DFT-LDA run on InGa2AlAs4 (No. 82), neutral point defect Ga(Al), 32-atom host supercell, chemical potentials taken from the elemental phases (remark: doubtful: it includes the strain energy of another functional's geometry) finished: energy of formation = 0.35 eV
r2SCAN meta-GGA run on Mg2IrSi2 (No. 127), neutral point defect Vac(Si), 40-site supercell finished: average DOS within approximately ±0.4 eV of the Fermi level = 0.227 states/eV per atom
GGA-PBEsol run on strontium stannate (SrSnO3) (No. 74), vanadium dopant on a tin site, 1 of 6 replaced finished: energy of substitution = -1.82 eV
TM run on Au5Ag4 (No. 139) finished: average DOS within approximately ±0.4 eV of the Fermi level = 0.282 states/eV per atom
r2SCAN meta-GGA run on Au2CuSn3 (Cmcm), Pt substituting for Au, 25% Pt finished: a-axis lattice constant = 4.186 Å, lattice parameter b = 22.17 Å, lattice constant c = 5.458 Å, ⟨dNN⟩ (dopant site, 8-fold coordination) = 2.753 Å, atomic volume change ΔΩ/Ω0 = -2.410 %
MACE-MPA-0 (machine-learned potential) run on Pt3Ni4 (Immm) finished: polycrystalline shear modulus in the Voigt-Reuss-Hill approximation = 84.47 GPa, modulus of elasticity (Hill average) = 224.8 GPa, ν_VRH = 0.331, isotropic aggregate VP = 4.744 km s⁻¹, transverse sound velocity vt of the polycrystalline aggregate = 2.385 km s⁻¹, θD^el = 337.8 K
r2SCAN+D3(BJ)-ATM run on Zr3As2 (Pnma) finished: atomic volume = 20.0 Å³ per atom
r2SCAN meta-GGA run on NbW3Al2N6 (P1) finished: average DOS within approximately ±0.4 eV of the Fermi level = 0.378 states/eV per atom
r2SCAN meta-GGA run on AgNi3In (No. 12) finished: magnetic moment = 0.19 μ_B/atom
PET-OMat-S (machine-learned potential) run on CdZn4Se3Te2(010) slab (No. 44), 8.4 Å thick finished: surface energy = 0.24 J m⁻²
DFT-LDA run on Ni3B (Cmcm), Co substituting for Ni (14-fold site), 1 in 18 finished: average DOS within approximately ±0.4 eV of the Fermi level = 0.939 states/eV per atom, net μ_spin per cell = 0.000 μB, largest atomic spin magnetic moment = 0.000 μB
r2SCAN+D3(BJ)-ATM run on YInV2O8 (I-4m2), (100) surface, 7.0 Å film finished: E_vac − E_CBM = 4.62 eV
GGA-PBEsol run on La2Rh2Pd(100) slab (No. 71), 4.6 Å thick finished: average DOS within approximately ±0.2 eV of the Fermi level = 0.622 states/eV per atom
PBEsol+SOC run on thallium cobalt trichloride (TlCoCl3) (No. 194) finished: theoretical energy gap = 0.00 eV
r2SCAN meta-GGA run on AuAg (No. 187), point defect Cd(Au), x_Cd = 8.33% (remark: doubtful: differences from other cells or methods may come from unequal k-meshes, smearings or other settings) finished: a-axis lattice constant = 2.901 Å, lattice constant c = 4.811 Å, atomic volume change ΔΩ/Ω0 = 0.694 %
r2SCAN meta-GGA run on irarsite (IrAsS) (No. 198) finished: atomic volume = 16.4 Å³ per atom
WC run on LiBa2PtO6 (No. 225), neutral point defect Vac(Li), 40-site supercell finished: average DOS within approximately ±0.4 eV of the Fermi level = 0.761 states/eV per atom
HSE06 hybrid DFT run on VAl4O7 (No. 63), neutral point defect Va(V), 48-site supercell finished: theoretical ε(lowest unoccupied) − ε(highest occupied) = 0.115 eV, net μ_spin per cell = 7 μB, largest atomic spin magnetic moment = 2.066 μB
GGA-PBEsol run on Ca2La4As3N2 (No. 139), neutral point defect La(Ca), 33-atom host supercell, chemical potentials taken from the elemental phases finished: energy of formation = -0.43 eV
PET-OMAD-S (machine-learned potential) run on ScRhCu2 (No. 139) finished: polycrystalline shear modulus in the Voigt-Reuss-Hill approximation = 56.38 GPa, modulus of elasticity (Hill average) = 149.4 GPa, c11 = 191.9 GPa, c12 = 135.2 GPa, c13 = 106.1 GPa, c33 = 200.5 GPa
DFT-LDA run on PdAu7 (No. 225) finished: average DOS within approximately ±0.4 eV of the Fermi level = 0.313 states/eV per atom
r2SCAN meta-GGA run on Na2Cu2ZrS4(010) slab (No. 12), 7.4 Å thick finished: ionization energy = 4.99 eV
GGA-PBEsol run on Ba2CaAl2P4 (No. 12) (remark: doubtful: the gap is so narrow that the bands may be inverted) finished: harmonic average of the effective mass of holes over crystal directions = 0.695 m0
GGA-PBEsol run on Nb2Co(101) slab (No. 140), 7.7 Å thick finished: vacuum work function = 4.21 eV
HSE06 hybrid DFT run on K2N2Cl(010) slab (No. 12), 6.3 Å thick finished: average DOS within approximately ±0.2 eV of the Fermi level = 0.350 states/eV per atom
DFT-LDA run on scandium(III) sulfide (Sc2S3), atomically thin sheet finished: ionization energy = 7.10 eV
DFT-LDA run on CoTeS, P substituting for S in a sheet, 1 in 12 (remark: doubtful) finished: vacuum work function = 4.65 eV
r2SCAN+D3(BJ) run on CdZnI4 (No. 115), neutral point defect Vac(Zn), 24-site supercell finished: mean outward NN displacement Δr around the defect = -0.139 Å, maximum change in position of a host atom = 0.823 Å
GGA-PBEsol run on Mg2Tl (No. 189) finished: average DOS within approximately ±0.2 eV of the Fermi level = 0.403 states/eV per atom
DFT-LDA run on Ag2CuAl4 (Imm2), (110) surface, 11.3 Å film finished: average DOS within approximately ±0.2 eV of the Fermi level = 0.317 states/eV per atom
MS0 run on Hf3CSb(100) slab (No. 63), 3.5 Å thick (remark: doubtful: it includes the strain energy of another functional's geometry) finished: surface energy = 2.03 J m⁻²
r2SCAN+SOC run on YScNb3C4 (No. 8) (remark: doubtful: it includes the strain energy of another functional's geometry) finished: E_form = -0.73 eV per atom